DFT results

corundum V2O3 (R-3c) / DFT-PBE / net magnetic moment 0.4 μB per atom